When unstrained Bi2Se3 (R-3m) is measured, the electron mass is 0.155 m_e.
Q: What does HSE give for Bi$_2$Se$_3$ (space group P31c) (biaxially strained by +1% in the (10-10) plane)?
A: The conduction-band effective mass is 0.25 m0.